formula, symmetry, case, theory, remark, result
CuCl₂ (001) surface, -, "reaction Cu* + 2 Cl* + Hacac(g) → Cu vacancy + CuCl(acac)(g) + HCl(g) at a top Cu atom (originally bonded to 4 Cl), surface area of 1.67 nm² per cell", r²SCAN+rVV10, this method missed its lab check on which materials etch; a lower magnetic state may exist, energy of the overall reaction per atom removed 3.09 eV
Zr₂NiP, "P2₁/m, #11", "short axis b, intermediate axis a, long axis c", r²SCAN + Boltzmann transport with electron-phonon scattering, this method missed its lab check, "phonon-limited resistivity 3/Tr(σ) at 295 K 43.2 μΩ cm; carrier mean free path of the electrons at 295 K, as the ρλ product over the electron-phonon resistivity 3.98 nm"
TiSi, "Pnma, #62", "F at an interstitial site, most stable position, F coordination: 4 Ti + 4 Si, F precursor: HF, by-product: H₂", PBEsol on rescaled r²SCAN geometries, not checked against measurements, solution energy without ZPE correction 2.38 eV; solution energy including r2SCAN zero-point energy 2.33 eV
pyrite-type NiAs₂, -, relaxed using the r2SCAN functional, r2SCAN, -, ρ₀λ figure of merit in the constant-mean-free-path approximation 36.1 ×10⁻¹⁶ Ω m²
amorphous InGaZnO4 (cooled at 3 K/ps), -, "O atom (bonded to 1 In, 1 Ga and 2 Zn; 3.38 Å from the defect) at interstitial H (charge -1; as a hydroxyl; nearest metals Ga at 2.4 Å, In at 2.6 Å, Ga at 2.7 Å, Ga at 2.9 Å and Zn at 3.1 Å)", HSE06 on r²SCAN geometries, "such values missed their lab check; a learned potential made the glass; metals trap two of the electrons, and in HSE06 such forms are almost never as stable as charge +1", ¹⁷O quadrupole coupling constant (C_Q) 1.63 MHz
gas-phase ligand exchange Ni(CH2CHCH2)Cp + Al(CH3)2Cl → NiCpCl + Al(CH2CHCH2)(CH3)2, -, -, collision-limit rate theory on ωB97M-V//ωB97X-D3(BJ), "not checked against measurements; no saddle was found, and the real rate may be far lower; one step's saddle wasn't found in DFT; needs a change of spin, so may be far slower", "log₁₀ k∞ at 100 °C (upper limit, triplet PES, k∞ in cm³ molec⁻¹ s⁻¹) -20.2; log₁₀ k∞ at 200 °C (upper limit, triplet PES, k∞ in cm³ molec⁻¹ s⁻¹) -17.7; log₁₀ k∞ at 300 °C (upper limit, triplet PES, k∞ in cm³ molec⁻¹ s⁻¹) -16.1; log₁₀ k∞ at 400 °C (upper limit, triplet PES, k∞ in cm³ molec⁻¹ s⁻¹) -14.9"
"SiOCH model surface of methylated a-SiO₂ (2.8 Si-CH₃/nm², 1.4 OH/nm²)", -, "reaction [C2H3O2]* + Ru(cymene)(chd) → [C2H3O2]Ru(cymene)* + chd (Ru(cymene)(chd) = (1,3-cyclohexadiene)(p-cymene)ruthenium) at a full inhibitor layer of acetic acid (bound by AcOH + OH* → C2H3O2* + H2O; 0.7 per nm²), in-plane cell area 1.45 nm², pressure of the gas 10 Pa", transition-state theory on rev-vdW-DF2//r²SCAN+rVV10, "not checked against measurements; from a constrained structure, not a true saddle; one patch of a glass that a learned potential made; the constraint may raise the top; the slab may have a lower form; the true top may be higher; with estimated vibrations", "log10 of the net rate per site in s⁻¹ at 150 °C, ignoring competing reactions -33.4; log10 of the net rate per site in s⁻¹ at 250 °C, ignoring competing reactions -27.6; log10 of the net rate per site in s⁻¹ at 350 °C, ignoring competing reactions -23.7"
V₂AlC, "P6₃/mmc, #194", "neutral vanadium vacancy, V chemical potential set to that of the pure element", r2SCAN, not checked against measurements, formation energy E_f 3.77 eV
SiH3N(CH3)2 adsorbed on Ru/Si-terminated CsCl-type RuSi(110), -, -, optB88-vdW//rev-vdW-DF2, the same calculation in rev-vdW-DF2 missed its lab check on binding energies, adsorption free energy in the harmonic approximation at 200 °C and 10 Pa -0.49 eV; adsorption free energy in the harmonic approximation at 300 °C and 10 Pa -0.20 eV; adsorption free energy in the harmonic approximation at 400 °C and 10 Pa 0.10 eV
one Ag atom on a freestanding ML h-BN membrane with a tetra-vacancy (B site and its three nearest-neighbour sites empty), -, -, rev-vdW-DF2 on r²SCAN+rVV10 geometries, not checked against measurements; leaving the opening costs more, "permeation barrier across the sheet, referenced to the landing site 0.11 eV"
beta-Si₃N₄, -, "substitutional B impurity at the Si site, spin magnetic moments of 1 and 0 μB in charge states 0 and -1, respectively", HISS, such values missed their lab check, "Franck–Condon energy EFC in final charge state 0, from the ground-state geometry of initial charge state -1 0.98 eV; mean number of phonons emitted (Huang–Rhys factor) on relaxing in charge state 0 from the charge -1 geometry 15; ħΩ (charge 0, 0/-1 configuration coordinate) 60 meV; Franck–Condon energy EFC in final charge state -1, from the ground-state geometry of initial charge state 0 1.18 eV; mean number of phonons emitted (Huang–Rhys factor) on relaxing in charge state -1 from the charge 0 geometry 15; ħΩ (charge -1, 0/-1 configuration coordinate) 73 meV"
water attack on a Si(CH₂SiH₃)F₂-CH₂SiH₃ cluster representing SiC or SiCO with Si–C bond rupture in aqueous medium, -, "direct mechanism in pure water, no adduct, 3 extra explicit H2O", ωB97M-V/C-PCM//B3LYP-D4, this method missed its lab check; the change with temperature is unreliable, log10 of the pseudo-first-order Eyring rate constant per bond in s⁻¹ at 80 °C in pure water -14.6; log10 of the pseudo-first-order Eyring rate constant per bond in s⁻¹ at 160 °C in pure water -11.2
TiSi2, Fddd, "free-standing 1.24 nm thick (111) film, with a the shortest axis and c the longest, 20 atomic layers, both faces Si-terminated and cut 0.28 Å above the next Si layer", r2SCAN, not checked against measurements; partly reconstructed from the ideal cut, "E − E_bulk per atom (0 K, μ of excess atoms set to that of diamond-cubic Si) 0.280 eV/atom; surface energy per nominal area at 0 K (excess atoms referenced to diamond-cubic Si) 1.99 J/m^2"
aqueous ligand substitution [Hf(OH)₄(H₂O)₂] + CH₂O₂ → [Hf(CHO₂)(OH)₃(H₂O)₂] + H₂O, -, "ligand, in any protonation state: formate", ωB97M-V/SMD//B3LYP-D4 with 12 explicit outer waters plus a DLPNO-CCSD(T) correction found without them, "not checked against measurements, and ωB97M-V/SMD's mean absolute error on binding constants is 1.8 log units", log K at 25 °C 4.9
Pt, "Fm3̄m, #225", "suspended 1.25 nm diameter [111]-oriented nanowire, 55 atoms/cell, 300 K, I ∥ wire axis", r²SCAN on rescaled PBEsol geometries, not checked against measurements, Sharvin conductance 8.72 G₀; ballistic conductance per unit cross-sectional area 0.547 ×10¹⁵ S/m²; ballistic conductance per unit area normalised by its bulk value 0.273; electrical conductivity normalized to the bulk value for the same constant relaxation time 0.104
aqueous [Ge(C6H4O2)(OH)2(H2O)], -, "trigonal bipyramidal, singlet, ligand bound by 2 phenolic O; ligand, in any protonation state: catecholate", ωB97M-V/SMD//B3LYP-D4 with 12 explicit outer waters, -, total IAO charge of the explicit outer hydration shell 0.08 e
the gas-phase dissociative ionization e⁻ + SiHFCl2 → SiHFCl + Cl⁺ + 2 e⁻, -, -, B2GP-PLYP-D3(BJ)//ωB97X-D3(BJ), not checked against measurements, reaction threshold energy from thermochemistry at 0 K 17.68 eV
AlAs, -, substitutional S impurity at the As site, r²SCAN with HSE06 band edges + a hydrogenic model with r²SCAN's band mass, this method missed its lab check, trap level Et − Ev (+/0) 2.05 eV; trap depth Ec − Et (+/0) 0.04 eV
diamond cubic Si, Fd-3m, "In on Si's site, charge -1, no free-carrier scattering, 1e20 defects/cm³", r²SCAN + T-matrix and Boltzmann transport, this method missed its lab check on dopants that give free carriers, κph at 300 K for a 20 nm phonon-boundary scattering length 13.4 W/(m·K); κph at 300 K for a 100 nm phonon-boundary scattering length 25.9 W/(m·K); κph at 300 K for a 1000 nm phonon-boundary scattering length 39.5 W/(m·K)
"ZrO₂:N in the monoclinic P21/c phase, N on 6.25% of the anion sublattice, compensating V_O on 3.12% of sites", -, "Zr₃₂O₅₈N₄ supercell, zero stress", r²SCAN+rVV10, -, monoclinic angle β 99.4 °; crystal volume per cation-sublattice site 35.31 Å3
the second intermediate in the aqueous cleavage of the Si-F bond of Si(OH)3-F by water (helped by NH3), -, "3 further explicit waters, etchant at 1 mol/L, associative path; at this point: adduct", ωB97M-V/SMD//B3LYP-D4, -, Wiberg bond order between the central Si and the leaving F 0.47; q_IAO(central Si) 1.91 e; leaving-fluorine IAO charge -0.67 e
"wz-GaN:Be,Ti with 16.7% Be and 16.7% Ti as percentages of all cation sites", -, "zero pressure, one Ga₃₂Be₈Ti₈N₄₈ SQS, single-domain state", r²SCAN+rVV10, -, clamped-ion piezoelectric stress constant e33 -0.97 C/m²; internal-strain contribution to the piezoelectric constant e33 2.18 C/m²; unrelaxed-ion elastic constant C33 438 GPa
the reaction Rh(cyclo[C(CHCH3)CHCHCHCH])* → Rh* + cyclo[C(CHCH3)CHCHCHCH]* on Rh(211), -, -, rev-vdW-DF2, "this method missed its lab check; close to its periodic image, so may depend on the cell's size", reaction barrier measured from the adsorbed reactant 0.47 eV
gas-phase reaction Ru(chd)(CO)2 + Si(OOH)(OSiH3)3 → RuH(OOSi(OSiH3)3)(chd)(CO)2, -, "second reactant: a molecular model of a hydroperoxide; surface modeled: silica; chd: 1,3-cyclohexadiene", transition-state theory with Eckart tunneling on PW6B95-D3(BJ)//ωB97X-D3(BJ), not checked against measurements, common logarithm of the high-pressure limiting rate coefficient in cm³ molecule⁻¹ s⁻¹ at 100 °C -24.7; common logarithm of the high-pressure limiting rate coefficient in cm³ molecule⁻¹ s⁻¹ at 200 °C -23.3; common logarithm of the high-pressure limiting rate coefficient in cm³ molecule⁻¹ s⁻¹ at 300 °C -22.3; common logarithm of the high-pressure limiting rate coefficient in cm³ molecule⁻¹ s⁻¹ at 400 °C -21.6